Calculated properties

r2SCAN shifted to the HSE06 gap predicts that K2CrHf2S6 [C2/m] has a computed onset above band gap of 0.11 eV, an onset of direct absorption at 10 per μm of 1.73 eV and an efficiency of an ideal solar cell 0.5 μm thick by direct absorption of 26.3 %.
r2SCAN+rVV10 shifted to the HSE06 gap gives Np3K2RbS8 [Cm, #8] a computed onset above band gap of 0.06 eV, an onset of direct absorption at 10 per μm of 1.67 eV, a direct absorption at 589 nm of 11 per μm and an efficiency of an ideal solar cell 0.5 μm thick by direct absorption of 30.9 %.
r2SCAN+rVV10 shifted to the HSE06 gap predicts that Nb3SCl7 [P3m1] has a computed onset above band gap of 0.00 eV, an onset of direct absorption at 10 per μm of 1.88 eV, a direct absorption at 589 nm of 12 per μm and an efficiency of an ideal solar cell 0.5 μm thick by direct absorption of 28.0 %.
r2SCAN+rVV10 shifted to the HSE06 gap predicts that Ac2GeAt2 [R-3m, #166] has a computed onset above band gap of 0.00 eV, an onset of direct absorption at 10 per μm of 0.90 eV, a direct absorption at 589 nm of 18 per μm and an efficiency of an ideal solar cell 0.5 μm thick by direct absorption of 27.4 %.
r2SCAN+rVV10 shifted to the HSE06 gap gives BaSrCdAsP [Cmc21] a computed onset above band gap of 0.25 eV, an onset of direct absorption at 10 per μm of 2.35 eV, a direct absorption at 589 nm of 6.7 per μm and an efficiency of an ideal solar cell 0.5 μm thick by direct absorption of 25.9 %.
r2SCAN+U shifted to the HSE06 gap predicts that SnMnO3 [R3c, #161] has a computed onset above band gap of 0.19 eV, an onset of direct absorption at 10 per μm of 4.60 eV, a direct absorption at 589 nm of 0.00 per μm and an efficiency of an ideal solar cell 0.5 μm thick by direct absorption of 14.2 %.
r2SCAN+rVV10 shifted to the HSE06 gap predicts that CsNdS4 [P4/nbm] (remark: 4f levels left out) has a computed onset above band gap of 1.06 eV, an onset of direct absorption at 10 per μm of 3.66 eV, a direct absorption at 589 nm of 0.00 per μm and an efficiency of an ideal solar cell 0.5 μm thick by direct absorption of 3.2 %.
r2SCAN shifted to the HSE06 gap gives CaSrSi [P4/nmm, #129] a computed onset above band gap of 0.12 eV, an onset of direct absorption at 10 per μm of 1.30 eV, a direct absorption at 589 nm of 12 per μm and an efficiency of an ideal solar cell 0.5 μm thick by direct absorption of 25.9 %.
r2SCAN+rVV10 shifted to the HSE06 gap predicts that ordered BaSe1.5S0.5 [P1, #1] has a computed onset above band gap of 0.39 eV, an onset of direct absorption at 10 per μm of 2.28 eV, a direct absorption at 589 nm of 1.1 per μm and an efficiency of an ideal solar cell 0.5 μm thick by direct absorption of 16.4 %.
r2SCAN+rVV10 shifted to the HSE06 gap predicts that AgK4At3 [Cmmm, #65] has a computed onset above band gap of 0.01 eV, an onset of direct absorption at 10 per μm of 2.84 eV, a direct absorption at 589 nm of 0.00 per μm and an efficiency of an ideal solar cell 0.5 μm thick by direct absorption of 17.5 %.
r2SCAN+rVV10 shifted to the HSE06 gap gives CsRbCuBr4 [P21/m] a computed onset above band gap of 0.09 eV, an onset of direct absorption at 10 per μm of 1.68 eV, a direct absorption at 589 nm of 1.3 per μm and an efficiency of an ideal solar cell 0.5 μm thick by direct absorption of 25.6 %.
r2SCAN shifted to the HSE06 gap predicts that MgY2Se4 [I-42d, #122] has a computed onset above band gap of 0.34 eV, an onset of direct absorption at 10 per μm of 3.62 eV, a direct absorption at 589 nm of 0.00 per μm and an efficiency of an ideal solar cell 0.5 μm thick by direct absorption of 5.2 %.